Calculated properties

[r²SCAN] orthorhombic AlNaGeSe4 in No. 23: electronic dielectric constant = 5.18
[r²SCAN] cubic PdNaTe in No. 216: logarithmically averaged phonon energy ħω_log = 9.4 meV, intrinsic London penetration depth calculated with r²SCAN = 51 nm, coherence length ξ of the defect-free superconductor calculated with the r2SCAN functional = 440 nm, spread of SC gap Δ(k) over the FS, r2SCAN = 21 %, r2SCAN-calculated λ × mean-squared phonon energy = 64 meV²
[r²SCAN] tetragonal InBP2O8 in No. 82: D_calc = 3.30 g/cm^3, energy relative to competing phases = 74 meV per atom, energy of cohesion = 5.47 eV per atom
[r2SCAN+rVV10] tetragonal SnRe3As6 in No. 139, element: Sn: principal component of the electric field gradient at the tin nucleus = -13.03 10²¹ V/m², asymmetry parameter of the electric field gradient at the tin site = 0.00
[r2SCAN+rVV10] Ca2SnSe4 in Cmmm: net spin moment = 0.00 μ_B/atom
[at 1550 nm, r2SCAN carried to HSE06's gap by Miller's rule] rhombohedral NaSeCN in No. 160, wavelength: 1550: maximum phase-matched effective nonlinear coefficient at 1550 nm = 0.54 pm/V, phase-matched figure of merit d_eff²/n³ at 1550 nm = 0.082 pm²/V², d_powder(1550 nm) = 1.81 pm/V, largest nonlinear optical coefficient d over all directions at 1550 nm with all waves co-polarised = 3.83 pm/V
[r²SCAN] hexagonal Ru3YSi2 in No. 191: maximum zone-center phonon frequency without the nonanalytic correction = 439 1/cm, lowest optical phonon frequency = 92 1/cm, in-phase vibration frequency of Y and its periodic replicas = 109 1/cm
[HSE] tetragonal InS in No. 139: computed electronic band gap = 0.58 eV; vs observed: InS (β, orthorhombic, Pnnm): band gap = 2.07 eV (indirect)